Simulation summary

With HSE06+SOC, we obtain for a Ga0.6875In0.3125P/Al0.875In0.125As heterostructure on GaAs(001) a conduction band offset of Al0.875In0.125As with respect to Ga0.6875In0.3125P of -0.0924 eV, a valence band offset of Ga0.6875In0.3125P with respect to Al0.875In0.125As of 0.00109 eV, a calculated band gap Eg of Ga0.6875In0.3125P of 1.96 eV and a calculated band gap Eg of Al0.875In0.125As of 1.87 eV.